Simulation summary

Q: What does HISS give for rhombohedral Mo₂Si₃C₅ [R3m, rhombohedral] (-1.5% uniaxial strain along [0001], other dimensions held)?
A: The DOS within ~0.2 eV of E_F is 0.210 states/eV per atom, the strain-induced change in total energy is 4.016 meV per atom and the uniaxial normal stress (compression negative) is -7.831 GPa.

Q: What does r2SCAN give for cubic Zr₂RhZn [Fm3̄m, cubic]?
A: The DOS within ~0.2 eV of E_F is 0.908 states/eV per atom and the mean Fermi velocity ⟨v_F⟩ is 3.446 10⁵ m/s.

Task: estimate the r2SCAN result for tetragonal YZr₂N₃ [I4/mmm, tetragonal] (+0.5% biaxial strain in the (001) plane).
Answer: DOS within ~0.2 eV of E_F 0.264 states/eV per atom, strain-induced change in total energy 1.038 meV per atom and half-trace of the in-plane stress tensor (compression negative) 2.567 GPa

Task: estimate the rev-vdW-DF2 result for hexagonal HfB₂ (+1.5% uniaxial strain along [11-20]).
Answer: DOS within ~0.2 eV of E_F 0.097 states/eV per atom, strain-induced change in total energy 3.864 meV per atom and uniaxial normal stress (compression negative) 8.171 GPa

Task: estimate the TM result for LuAu2AgGa2 [P-3m1].
Answer: DOS within ~0.2 eV of E_F 0.409 states/eV per atom

Q: What does HSE06 give for tetragonal ZrTi₂InC [P4/mmm, tetragonal]?
A: The DOS within ~0.2 eV of E_F is 0.589 states/eV per atom, the Hill-averaged shear modulus G_H is 93.55 GPa, the Young's modulus (Voigt–Reuss–Hill average) is 234.0 GPa, the elastic stiffness c11 is 301.7 GPa, the elastic stiffness c12 is 94.28 GPa and the elastic stiffness c13 is 76.69 GPa.

Task: estimate the AM05 result for tetragonal CuAl [P4₂/mmc, tetragonal] (on the lattice of AgAl).
Answer: DOS within ~0.2 eV of E_F 0.316 states/eV per atom

Q: What does HSE03 give for Y4RuCo [I422]?
A: The DOS within ~0.2 eV of E_F is 0.939 states/eV per atom.

Task: estimate the rev-vdW-DF2 result for B2 RhAl [Pm-3m] (-2% biaxial strain in the (110) plane).
Answer: DOS within ~0.2 eV of E_F 0.312 states/eV per atom, mean Fermi velocity ⟨v_F⟩ 5.135 10⁵ m/s, strain-induced change in total energy 13.34 meV per atom and half-trace of the in-plane stress tensor (compression negative) -8.313 GPa

Q: What does MS2 give for Mo3Al [Cmcm]?
A: The DOS within ~0.2 eV of E_F is 0.899 states/eV per atom.

Q: What does vdW-DF give for tetragonal LaCuAl₅ [P4/mmm, tetragonal]?
A: The DOS within ~0.2 eV of E_F is 0.409 states/eV per atom.

Task: estimate the PBEsol result for orthorhombic Zr₄C₃O [Cmmm, orthorhombic].
Answer: DOS within ~0.2 eV of E_F 0.247 states/eV per atom, Hill-averaged shear modulus G_H 163.5 GPa, Young's modulus (Voigt–Reuss–Hill average) 397.3 GPa, polycrystalline Poisson's ratio ν (Hill average) 0.215, longitudinal sound velocity v_l (polycrystalline) 8.071 km s⁻¹ and speed of sound (shear waves, polycrystal) 4.861 km s⁻¹

Q: What does r2SCAN give for rhombohedral ordered GaP₀.₅Sb₀.₅ [R3m, rhombohedral] (+2.4% uniaxial strain along [0001], other dimensions held)?
A: The DOS within ~0.2 eV of E_F is 0.022 states/eV per atom, the strain-induced change in total energy is 6.060 meV per atom and the uniaxial normal stress (compression negative) is 3.247 GPa.

Task: estimate the WC result for hexagonal SrZnAg [P6̄m2, hexagonal] (on the lattice of SrAuAg).
Answer: DOS within ~0.2 eV of E_F 0.612 states/eV per atom

Q: What does LDA give for Zn5Ag [P4/mmm]?
A: The DOS within ~0.2 eV of E_F is 0.270 states/eV per atom.

Task: estimate the r2SCAN result for tetragonal Sb₄AlNAs₄ [I4̄, tetragonal].
Answer: DOS within ~0.2 eV of E_F 0.072 states/eV per atom

Q: What does r2SCAN give for LaNi2SbAs [Cmcm]?
A: The DOS within ~0.2 eV of E_F is 0.415 states/eV per atom.

Q: What does MS-PBEl give for monoclinic MoOBr₂I₂ [C2/m, monoclinic]?
A: The DOS within ~0.2 eV of E_F is 0.293 states/eV per atom.

Task: estimate the BLYP result for Sr2CoO2Cl2 [I4/mmm].
Answer: DOS within ~0.2 eV of E_F 0.468 states/eV per atom, spin polarization P close to the Fermi level -82.69 % and highest spin magnetic moment among all atomic sites 2.157 μB

Q: What does MS-B86bl give for triclinic AgAl₅ [P1, triclinic] (remark: doubtful)?
A: The DOS within ~0.2 eV of E_F is 0.370 states/eV per atom.

Task: estimate the vdW-DF-cx result for Ta2CrMn2Fe [C2/m].
Answer: DOS within ~0.2 eV of E_F 1.264 states/eV per atom, spin polarization P close to the Fermi level -11.19 % and highest spin magnetic moment among all atomic sites 1.361 μB

Q: What does BLYP give for rhombohedral Zr₃BN [R3̄, rhombohedral]?
A: The DOS within ~0.2 eV of E_F is 0.742 states/eV per atom.

Q: What does optB86b-vdW give for rhombohedral SiSTe [R3̄m, rhombohedral] (-1.5% biaxial strain in the (0001) plane)?
A: The DOS within ~0.2 eV of E_F is 0.412 states/eV per atom, the strain-induced change in total energy is 5.546 meV per atom and the half-trace of the in-plane stress tensor (compression negative) is -2.632 GPa.

Task: estimate the HSE12s result for tetragonal ordered Hf₀.₅Zr₀.₅AgCuAl [P4̄m2, tetragonal] (on the lattice of HfZrPd2Cu2Al2).
Answer: DOS within ~0.2 eV of E_F 0.301 states/eV per atom

Q: What does HSE12s+SOC give for cubic Ir₇Rh [Fm3̄m, cubic]?
A: The DOS within ~0.2 eV of E_F is 0.769 states/eV per atom.

Task: estimate the HSE06 result for tetragonal ZrGa₂Si [P4/mmm, tetragonal].
Answer: DOS within ~0.2 eV of E_F 0.386 states/eV per atom, Hill-averaged shear modulus G_H 30.67 GPa, Young's modulus (Voigt–Reuss–Hill average) 84.14 GPa, elastic stiffness c11 154.1 GPa, elastic stiffness c12 72.17 GPa and elastic stiffness c13 104.0 GPa

Q: What does HSE06 give for rhombohedral AgZn₂Ga [R3m, rhombohedral]?
A: The DOS within ~0.2 eV of E_F is 0.267 states/eV per atom and the mean Fermi velocity ⟨v_F⟩ is 10.30 10⁵ m/s.

Task: estimate the PBEsol result for monteponite (CdO) (+1.6% biaxial strain in the (001) plane, other dimensions held).
Answer: DOS within ~0.2 eV of E_F 0.243 states/eV per atom, mean Fermi velocity ⟨v_F⟩ 2.219 10⁵ m/s, strain-induced change in total energy 5.966 meV per atom and half-trace of the in-plane stress tensor (compression negative) 4.644 GPa

Q: What does HSE06 give for trigonal Sc₃As₂S [P3̄m1, trigonal]?
A: The DOS within ~0.2 eV of E_F is 0.245 states/eV per atom.

Task: estimate the r2SCAN result for cubic PdPtGe [F4̄3m, cubic].
Answer: DOS within ~0.2 eV of E_F 0.480 states/eV per atom and mean Fermi velocity ⟨v_F⟩ 6.246 10⁵ m/s

Task: estimate the HSE06 result for tetragonal Sc₃Ru₂Cd [P4/mmm, tetragonal] (remark: doubtful).
Answer: DOS within ~0.2 eV of E_F 0.579 states/eV per atom

Q: What does r²SCAN-L give for tetragonal BaInGa₃ [I4̄m2, tetragonal] (+3% biaxial strain in the (001) plane, other dimensions held)?
A: The DOS within ~0.2 eV of E_F is 0.296 states/eV per atom, the strain-induced change in total energy is 11.44 meV per atom and the half-trace of the in-plane stress tensor (compression negative) is 2.694 GPa.